DFT results

V_O–2F complex near the interface of a-HfO2 on a-InGa3Zn2O8, in the amorphous InGa3Zn2O8, 0.7 Å away from interface 1 | r²SCAN (remark: one site in one model; a nearby site is lower; a lower state of another sort isn't counted; a lower structure may be missing; not checked against measurements) | binding energy, positive = bound, referenced to 2 separate F interstitial atoms 5.4 Å into the amorphous InGa3Zn2O8, at EF = EV(a-InGa3Zn2O8) -1.10 eV | Eb (positive = bound) vs. 2 isolated interstitial F atoms 5.4 Å into a-InGa3Zn2O8, EF at midgap of a-InGa3Zn2O8 1.77 eV | binding energy (positive if bound) relative to 2 separate atoms of interstitial F 5.4 Å into the amorphous InGa3Zn2O8, Fermi level at the CBM of amorphous InGa3Zn2O8 1.77 eV